DFT results

According to r2SCAN meta-GGA, the (0001) surface of Fe2Co2Al (R-3m) (4.1 Å film) (remark: doubtful: it includes the strain energy of another functional's geometry) has a surface energy of 2.71 J/m².

At the r2SCAN meta-GGA level, the (1 0 0) surface of LaRhNiSi2 (lanthanum rhodium nickel silicide) (P4/nmm, No. 129) (6.1 Å thick film) shows a work function of 3.86 eV.